Simulation summary

| crystal | space group | system | theory | remark | result |
|---|---|---|---|---|---|
| Hf3CN2 | P2/m | O substituting for N (site 1 of 3), 1 in 8 | PBEsol | - | near-Fermi-level density of states (DOS, window half-width ≈ 0.4 eV) 0.266 states/eV per atom |
| Sn2SiGe3 | Imm2 | (100) surface, 4.2 Å film, hydrogen-capped | PBE | - | E_vac − E_CBM 3.66 eV |
| ordered Sn0.25Si0.75 | No. 160 | neutral Si vacancy (next to 3 Si and 1 Sn), supercell size: 28 atoms, chemical potential limit: Sn-rich | r2SCAN | doubtful: it includes the strain energy of another functional's geometry | energy of formation 2.28 eV |
| W2Zr3Si3 | No. 193 | neutral Zr-on-W antisite, cell size N_atoms = 32 | revPBE | - | near-Fermi-level density of states (DOS, window half-width ≈ 0.4 eV) 0.541 states/eV per atom |